Calculated properties

Experiment gives WP (Pnma) a density of 12.3 g/cm³ (MnP-type). Within HSE, MnP-type WP (Pnma) is found to have a density of 12.45 g/cm³.

Within HSE, TlNb3O8 (C2/m, monoclinic) is found to have a computed least direct gap of 3.63 eV and a computed band gap with spin-orbit coupling of 3.30 eV.

Within r2SCAN+rVV10, the (100) facet of NaCa2Ir2O7 (Cmc21, orthorhombic) is found to have a surface energy of 1.00 J/m2.

Within r2SCANh, Lu15AgBi16O48 (P1) is found to have a volume of 15.4 Å³/atom.

Within r²SCAN, the (221) facet of Mo3Zn (Pm-3n, cubic) is found to have a work function of 4.15 eV.

Ta3Pd5Te2 (Amm2, orthorhombic) was studied in r²SCAN, where its net moment equals 0.00 μB/atom.

Within r²SCAN, LiTlBa2Mg4W2O8(PO4)4 (R3, rhombohedral) is found to have a density of 4.99 g/cm³, an energy above competing phases of 55 meV/atom and a cohesive energy of 5.58 eV/atom.

LiGdZn6Ni8(CN)32 (P222, orthorhombic) was studied in r²SCAN (remark: the magnetic order is undecided), where its net moment equals 0.09 μB/atom.

The (112) facet of Li2MgO2 (Ibca, orthorhombic) was studied in r²SCAN, where its surface energy equals 1.31 J/m2.

Within HSE, ScGeSe (P4/nmm, tetragonal) is found to have a computed band gap of 0.00 eV.

Within r²SCAN, Li3Hf9Ni3Pd5PtAl3Sn6 (Cm) is found to have a net moment of 0.00 μB/atom.

Within r²SCAN, Y2WN2 (P4/nmm) is found to have a shear modulus of 127 GPa and a Young's modulus of 311 GPa.